DFT results

With DFT (r2SCAN), we obtain for LiYGe (space group Pnma, orthorhombic) a bulk modulus B_0 of 61 GPa.

Calculations on BeAl2GeN4 (space group I-42m, tetragonal) with DFT (r2SCAN) yield a bulk modulus B_0 of 208 GPa.

Calculations on Hg3Sc2S6 (space group R-3, rhombohedral) with r2SCAN+rVV10 yield a bulk modulus B_0 of 51 GPa.

With r2SCAN+rVV10, we obtain for RbNbTe2 (space group P63/mmc, hexagonal) a bulk modulus B_0 of 48 GPa.

Calculations on TiSnMoO7 (space group P21/m, monoclinic) with r2SCAN+rVV10 yield a bulk modulus B_0 of 94 GPa.

With DFT (r2SCAN), we obtain for β-Al2TiO5 (space group Cmcm) a bulk modulus B_0 of 203 GPa.

Calculations on GdMgAlO4 (space group Pmc21, orthorhombic) with DFT (r2SCAN) yield a bulk modulus B_0 of 184 GPa.

Calculations on NiPtO3 (space group P21/c, monoclinic) with r2SCAN+U yield a bulk modulus B_0 of 214 GPa.